Calculated properties

C24H16 in P21, at 8 GPa by LDA (remark: doubtful: the gap is so narrow that the bands may be inverted) -> directionally averaged hole effective mass (harmonic mean) 0.929 m_e
CaSe2 in C2/c by TM (remark: doubtful) -> directionally averaged hole effective mass (harmonic mean) 1.054 m_e
ScTeCl in Pmmn by rev-vdW-DF2 (remark: doubtful) -> directionally averaged hole effective mass (harmonic mean) 0.309 m_e
AuCaF5 in P-1 by PBEsol (remark: doubtful) -> directionally averaged hole effective mass (harmonic mean) 4.673 m_e, ν_VRH 0.237
C10H12O8 in P-1, P = 6 GPa by BLYP+D3 -> directionally averaged hole effective mass (harmonic mean) 3.349 m_e
C4Cl6 in C2/m by r2SCAN+rVV10 -> directionally averaged hole effective mass (harmonic mean) 2.181 m_e
RbBrF2 in R-3m by vdW-DF-cx -> directionally averaged hole effective mass (harmonic mean) 3.008 m_e, elastic modulus C11 21.72 GPa, elastic modulus C12 14.22 GPa, elastic modulus C13 14.90 GPa, elastic modulus C33 23.07 GPa
ZnSn2O5 in C2/c, on the lattice of ZnGe2O5 by PBEsol -> directionally averaged hole effective mass (harmonic mean) 1.267 m_e
caesium triiodide in R-3m by HLE17 (remark: doubtful) -> directionally averaged hole effective mass (harmonic mean) 2.332 m_e
MgPbP2 in I-42d by LDA -> directionally averaged hole effective mass (harmonic mean) 0.134 m_e, median optical transition energy 2.562 eV
ZnCd2PbSe4 in P1, P1 ordering, 58% unlike pairs by LDA -> directionally averaged hole effective mass (harmonic mean) 0.700 m_e
Mg5Se4Te in I4/m by r2SCAN -> directionally averaged hole effective mass (harmonic mean) 0.402 m_e
SnH2Br2 in C2/c by r2SCAN+D3(BJ) (remark: doubtful) -> directionally averaged hole effective mass (harmonic mean) 1.851 m_e
silver(I) dicyanamide in Pnma, -2.4% (100) biaxial strain by r2SCAN -> directionally averaged hole effective mass (harmonic mean) 1.217 m_e, strain energy 1.829 meV/atom, avg. in-plane stress (+ = tension) -0.587 GPa
WMg3N4 in C2/m by mBJ -> directionally averaged hole effective mass (harmonic mean) 0.938 m_e
C7H8S in P2_1, P = 2 GPa by r2SCAN+D3(BJ) -> directionally averaged hole effective mass (harmonic mean) 6.897 m_e
fcc argon, P = 2 GPa by r2SCAN+D3(BJ) (remark: doubtful) -> directionally averaged hole effective mass (harmonic mean) 1.833 m_e
SiGeS4 in I-4 by HSE06 (remark: doubtful) -> directionally averaged hole effective mass (harmonic mean) 1.220 m_e
C16H4Cl4N4 in P-1 by rVV10 (remark: doubtful) -> directionally averaged hole effective mass (harmonic mean) 1.197 m_e
Cd2Be2Se3Te in C2 by GLLB-SC -> directionally averaged hole effective mass (harmonic mean) 0.318 m_e
TaRb3S4 in I-43m, fixed Rb3TaSe4 cell by PBEsol -> directionally averaged hole effective mass (harmonic mean) 1.678 m_e
Ba3Te2O9 in R-3m by r2SCAN (remark: doubtful) -> directionally averaged hole effective mass (harmonic mean) 1.586 m_e
C6H16B2Cl4N2 in P-1 by r2SCAN+D3(BJ) (remark: doubtful) -> directionally averaged hole effective mass (harmonic mean) 3.171 m_e
boron monophosphide in P6_3/mmc, +1.5% (0001) biaxial strain by rev-vdW-DF2 -> directionally averaged hole effective mass (harmonic mean) 0.356 m_e, strain energy 10.90 meV/atom, avg. in-plane stress (+ = tension) 6.601 GPa
ZnHgMg2S4 in I-42m, [100], [001] shear strain component = +0.75% by vdW-DF-cx -> directionally averaged hole effective mass (harmonic mean) 0.458 m_e
GeSSe in Ima2 by r2SCAN+D3(BJ) -> directionally averaged hole effective mass (harmonic mean) 1.823 m_e
ZnAgCsSe2 in Cmme by r2SCAN+D4 (remark: doubtful) -> directionally averaged hole effective mass (harmonic mean) 0.919 m_e
TiRbPO5 in Pna2_1, P = 5 GPa by PBEsol (remark: doubtful) -> directionally averaged hole effective mass (harmonic mean) 1.804 m_e
Cu3K2RbAs2 in R-3m by LDA (remark: doubtful) -> directionally averaged hole effective mass (harmonic mean) 0.910 m_e
Au3NbSe3Te in R3m by SCAN -> directionally averaged hole effective mass (harmonic mean) 0.363 m_e
C18H16N4O2 in P-1, P = 4 GPa by LDA (remark: doubtful) -> directionally averaged hole effective mass (harmonic mean) 3.046 m_e
Bi6O8Se in R-3 by WC (remark: doubtful) -> directionally averaged hole effective mass (harmonic mean) 1.757 m_e